Simulation summary

## cesium gallium actinium iodide (Cs2GaAcI6) [C2/m, #12]
r2SCAN+rVV10 results
average Bader volume of Cs: 44.6 Å3
average Bader volume of Ga: 23.4 Å3
average Bader volume of Ac: 26.7 Å3
average Bader volume of I: 57.7 Å3

## Ba2Bi2O7 [Imma]
r²SCAN results
electron effective mass m*: 0.35 m_e